First-principles data

Q: What does r²SCAN give for a Zn atom (with a share of the trapped electrons; neighbours O at 2.06 and 2.08 Å; nearest metal Zn at 2.53 Å; 1.34 Å from the defect) at an O vacancy holding one H (charge -1; as H on metal; the missing O was bonded to 2 Ga and 2 Zn; nearest metals Zn at 1.3 Å, Zn at 1.6 Å, Ga at 2.3 Å, In at 2.8 Å and Ga at 3.2 Å) in a-InGaZnO4 (cooling rate 3 K/ps) (remark: such values missed their lab check; a learned potential made the glass; it may ionize in a larger cell; metals trap two of the electrons, and in HSE06 such forms are almost never as stable as charge +1; the sign means little, as η is near 1)?
A: The ⁶⁷Zn quadrupolar coupling constant C_Q is 22.9 MHz and the asymmetry parameter η of the electric field gradient tensor is 0.92.

Q: What does RPBE//rev-vdW-DF2 give for the decomposition of surface-bound CH3CCH to surface-bound CH2CCH and hydrogen adatom on W(110)?
A: The reaction barrier measured from the adsorbed reactant is 0.79 eV and the transition-state energy referenced to the vapor-phase reactant is -2.74 eV.

Q: What does r2SCAN-D4//ωB97X-D3(BJ) give for the reactant complex of the gas-phase ligand exchange AlH(CH3)2 + Al(C2H5)3 → Al(C2H5)(CH3)2 + AlH(C2H5)2 (singlet) (remark: not checked against measurements)?
A: The enthalpy relative to the separated reactants at 298 K is -100.2 kJ mol⁻¹.

Q: What does r2SCAN on HSE06 geometries give for Zr on Al's site in alpha-Al2O3 (R-3c) (charge 0, spin 1/2, about C1 symmetry, nucleus: Al with 6 O at 1.80 to 2.00 Å, 3.25 Å from the atom with the most spin)?
A: The ²⁷Al quadrupolar coupling constant is -4.32 MHz and the Voronoi spin population of the atom is 0.006 electrons.

Q: What does r2SCAN+rVV10 give for beryllium-doped tetragonal HfO2 (space group P42/nmc) with Be on 3.12% of its cation sites and compensating vacancies on 1.56% of its O sites (clamped to the polar phase's (001) plane at 0% biaxial strain, in its own lowest orientation, one quasi-random Hf31BeO63 cell) (remark: not checked against measurements; the tetragonal cell is distorted, and is tetragonal only on average)?
A: The average high-frequency dielectric constant ε∞ is 4.65.

Q: What does optB88-vdW//rev-vdW-DF2 give for Ni(acac) adsorbed on Si-terminated NiSi2(111) (acac: acetylacetonate) (remark: the same calculation in rev-vdW-DF2 missed its lab check)?
A: The ΔE_form (ref. Ni(s), CH4(g), H2O(g), H2(g)) is 3.39 eV.

Task: estimate the HSE result for interstitial O near the a-HfO2/a-SiO2 interface (1.8 Å into the amorphous HfO2 from interface 2, bonded to 4 Hf at charge +2, bonded to 2 Hf + 1 Si at charge -2) (remark: one site in one model; a metastable level; includes a wider rearrangement of the stack; the defect moves or rebonds away from this site; not converged with the cell's size; this method missed its lab check).
Answer: (+1/0) charge transition level above the VBM of amorphous SiO2 1.45 eV, trap depth below the conduction band of amorphous SiO2, +1/0 transition 6.02 eV, (0/-1) charge transition level above the VBM of amorphous HfO2 2.10 eV, trap depth below the conduction band of amorphous HfO2, 0/-1 transition 3.45 eV, (0/-1) charge transition level above the VBM of amorphous SiO2 2.59 eV and trap depth below the conduction band of amorphous SiO2, 0/-1 transition 4.88 eV

Task: estimate the ωB97X-D3(BJ) result for gaseous PtCl4⁻ (doublet, anion of: platinum tetrachloride).
Answer: Pt partial atomic charge (Hirshfeld) 0.34 e, least positive Hirshfeld partial charge among the chlorine atoms -0.40 e, most positive chlorine Hirshfeld atomic charge -0.27 e, Hirshfeld ρs(Pt) 0.66, lowest integrated spin density on a single Cl atom (Hirshfeld partitioning) -0.01 and highest Hirshfeld atomic spin density on any Cl atom 0.18

Q: What does r²SCAN give for a Ga atom (neighbours O at 1.84, 1.92 and 1.97 Å; H at 1.52 Å; nearest metal Ga at 2.89 Å; 1.52 Å from the defect) at interstitial H (charge -1; as H on metal; nearest metals Ga at 1.5 Å, Ga at 2.3 Å, Ga at 3.0 Å, Ga at 3.4 Å and Ga at 3.5 Å) in a-Ga2O3 (remark: not checked against measurements; a learned potential made the glass; usually not the lowest form at this charge; includes a lasting rearrangement of the glass; without the cell's charged background, about 0.2 eV higher per unit of positive charge; with the core hole its sign may differ)?
A: The initial-state Ga 1s core-level shift (CLS) from the mean Ga binding energy in the defect-free film is 0.01 eV and the initial-state chemical shift of the Ga 1s XPS binding energy from the same atom's defect-free value is -0.45 eV.

Q: What does HSE06-D3(BJ)//r2SCAN+rVV10 give for the reaction ZrI2* + F* + HI(g) → ZrI3* + HF(g) at a top Zr atom (originally bonded to already come out onto the surface, 6.4 Å from its site, and has 6 F) on F-covered monoclinic ZrO2(-111), 18.0 F atoms/nm² (in a rebuilt form of the surface, 1.33 nm² cell) (remark: not checked against measurements; a state may be metastable; the surface has many rebuilt forms, and lower ones may exist; the surface is metastable, as it has a lower form)?
A: The energy change on ligand uptake is 0.13 eV.

Q: What does binary-encounter-Bethe (BEB) theory on Hartree-Fock orbitals with an ωB97M-V threshold give for gaseous Zn(SH)2 (name: bis(sulfanyl)zinc) (remark: not checked against measurements)?
A: The ⟨σ_ion v⟩ for Maxwellian electrons at kT_e = 2 eV is 4.3e-16 m³/s, the ⟨σ_ion v⟩ for Maxwellian electrons at kT_e = 3 eV is 3.3e-15 m³/s, the ⟨σ_ion v⟩ for Maxwellian electrons at kT_e = 5 eV is 1.9e-14 m³/s and the ⟨σ_ion v⟩ for Maxwellian electrons at kT_e = 10 eV is 8.7e-14 m³/s.

Task: estimate the BEEF-vdW on rev-vdW-DF2 geometries result for an ordered monolayer of the sulfonic acid C8H18O3S (R-SO3H → RSO3* + H*, R = octyl, H* on a surface anion) on bare (001) surface of the monoclinic polymorph of WO3 (3.69 molecules per nm², 2 per cell) (remark: this kind of calculation missed its lab check; such changes were mostly too negative).
Answer: coating-induced work function change Δφ from the vacuum level shift under flat-band conditions -0.27 eV

Task: estimate the r²SCAN result for Hf0.5Zr0.5O2:La (Pca2₁, 6.25% cation-site substitution, 1.56% of O sites vacant for charge balance) (clamped to the polar phase's (111) plane at 0% biaxial strain, in its own lowest orientation, one quasi-random Hf15Zr15La2O63 cell) (remark: not checked against measurements).
Answer: smallest pseudocubic lattice constant 5.081 Å, median of the three pseudocubic lattice parameters 5.129 Å and longest edge of the pseudocubic cell 5.294 Å

Q: What does ωB97M-V//ωB97X-D3(BJ) give for the gas-phase dissociative electron attachment e⁻ + Sn(tBu)(NMe2)3 → Sn(NMe2)3⁻ + tBu (remark: not checked against measurements)?
A: The thermochemical onset at 0 K is -0.02 eV.

Q: What does HSE give for Zr at the Hf position in monoclinic hafnium dioxide (in its lowest form at each charge) (remark: not checked against measurements)?
A: The lowest principal value of the force dipole tensor at defect charge q = 0 (positive when it dilates the crystal) is 0.2 eV, the middle principal value of the elastic dipole tensor Pij at q = 0 (positive = expands the crystal) is 0.5 eV and the largest principal value of the elastic dipole tensor in charge state 0 (positive for lattice expansion) is 0.8 eV.

Task: estimate the RPBE//rev-vdW-DF2 result for Ru(C2H5)* + O* → Ru(CH3CH)* + OH* on Ru(10-15).
Answer: Ea relative to separately adsorbed reactants 1.30 eV

Q: What does B3LYP-D4/C-PCM with 12 explicit outer waters give for the aqueous [Pt(C6H5N3)(H2O)3]²⁺ ion (square planar, singlet, ligand bound by 1 ring N, protonated at ring N; ligand, in any protonation state: benzotriazole)?
A: The mean coordination bond length ⟨Pt–N(ring)⟩ is 1.985 Å, the mean Pt–O(aqua) distance is 2.048 Å, the number of hydrogen bonds donated to outer-sphere water molecules is 7 and the no. of H-bonds accepted from outer H₂O is 2.

Task: estimate the optB88-vdW//rev-vdW-DF2 result for Mo(NH3)Br4* rearrangement to Mo(HBr)(NH2)Br3* over Mo/N-terminated β-Mo2N(001) (remark: the same calculation in rev-vdW-DF2 missed its lab check).
Answer: reaction barrier measured from the adsorbed reactant 1.46 eV

Q: What does r²SCAN give for an O atom (bonded to 1 In, 1 Ga and 1 Zn; 2.90 Å from the defect) at an O vacancy holding one H (charge -1; as H on metal; the missing O was bonded to 3 In; nearest metals In at 1.5 Å, In at 2.2 Å, Ga at 2.5 Å, In at 2.7 Å and In at 3.5 Å) in a-InGaZnO (In:Ga:Zn = 3:1:2) (remark: not checked against measurements; a learned potential made the glass; it may ionize in a larger cell; metals trap two of the electrons, and in HSE06 such forms are almost never as stable as charge +1; includes a lasting rearrangement of the glass; without the cell's charged background, about 0.2 eV higher per unit of positive charge; with the core hole its sign may differ)?
A: The initial-state O 1s core-level shift (CLS) from the mean O binding energy in the defect-free film is -0.35 eV and the initial-state chemical shift of the O 1s XPS binding energy from the same atom's defect-free value is -0.01 eV.

Task: estimate the r²SCAN result for an O atom (bonded to 3 In; 3.43 Å from the defect) at an O vacancy holding one H (charge +1; as H on metal; the missing O was bonded to 4 In; nearest metals In at 2.1 Å, In at 2.2 Å, In at 2.8 Å, Zn at 3.2 Å and In at 3.2 Å) in amorphous In-Zn oxide (In:Zn = 1:1) (remark: not checked against measurements; a learned potential made the glass; includes a lasting rearrangement of the glass; without the cell's charged background, about 0.2 eV higher per unit of positive charge; with the core hole its sign may differ).
Answer: initial-state O 1s core-level shift (CLS) from the mean O binding energy in the defect-free film -0.30 eV and initial-state chemical shift of the O 1s XPS binding energy from the same atom's defect-free value -0.25 eV

Q: What does ωB97M-V//ωB97X-D3(BJ) give for SnFCl⁺ → SnF⁺ + Cl (gas phase) (remark: not checked against measurements)?
A: The dissociation energy at 0 K is 0.84 eV.

Task: estimate the harmonic transition-state theory on RPBE//rev-vdW-DF2 result for the step in which surface-bound Al(CH3CH(CH2)CH3)2 and RhCl3 react to leave Al(CH3CH(CH2)CH3)2Cl and RhCl2 bound to the (110) face of RhAl terminated by aluminum and rhodium.
Answer: log10(kf/s⁻¹) at 200 °C, per site at unit coverages 9.2, log10(kf/s⁻¹) at 300 °C, per site at unit coverages 9.9 and log10(kf/s⁻¹) at 400 °C, per site at unit coverages 10.4

Task: estimate the r2SCAN on r2SCAN+rVV10 geometries result for a C atom (in C6H16HfN2; bonded to 3 H and N; C-N 1.47 Å) of reacted Hf(NEtMe)4 (split into C6H16HfN2 (on O and Si) and 2 × C3H8N (on Si)) on SiO2 (amorphous, dried, strained and exposed Si, free OH: 1.4/nm²) (coverage 0.69 per nm²) (remark: one small patch, and a learned potential made the glass; the surface is metastable, as it has a lower form; other products may be lower).
Answer: atoms-in-molecules (AIM) charge on C in the ground state 0.34 e, C Bader charge (core-hole state, incl. hole charge) -0.77 e and ΔN_Bader of the adsorbate (core-hole state minus ground state, overestimates charge transfer) 0.10

Q: What does GGA-PBEsol give for Ge-doped wurtzite Al0.67Sc0.33N with Ge on 18.8% of cation sites and charge-compensating vacancies on 6.25% of cation sites (stress-free, one quasi-random Al20Sc16Ge9N48 cell, single domain) (remark: the same calculation in r2SCAN+rVV10 missed its lab check)?
A: The piezoelectric charge coefficient (d33) is 26.0 pm/V, the piezoelectric charge coefficient (d31) is -8.8 pm/V, the piezoelectric charge coefficient (d15) is -2.6 pm/V and the d33,f with in-plane substrate clamping, along c is 15.17 pm/V.